transition-state theory on r²SCAN+rVV10 run on clean ruthenium (0001) surface, reaction OctSH → C8H17S* + H* (by S-H scission; OctSH = 1-octanethiol), 1.57 nm² surface unit cell, gas-phase pressure of 10 Pa (remark: this method missed its lab check on sticking probabilities; an upper limit; no saddle was found) finished: log10 of the probability of reaction per gas-surface collision at 250 °C = 0.0
HSE06 run on Si dangling bond (backed by three N) with added OH near the interface of Si3N4 on the polar faces of GaN, 1.0 Å inside the a-Si3N4 layer, measured from interface 2 with the N-face (000-1) of GaN (remark: one site in one model; the site was built around H, so may be tight; a lower structure may be missing; not checked against measurements) finished: OH binding energy (positive = bound) vs. the free radical, charge state 0 before and after = 5.55 eV, binding energy (positive if bound) relative to a free OH radical (Fermi level at the VBM of GaN) = 2.49 eV, binding energy (positive if bound) relative to a free OH radical (Fermi level at mid-gap of GaN) = 4.09 eV, binding energy (positive if bound) relative to a free OH radical (Fermi level at the CBM of GaN) = 5.55 eV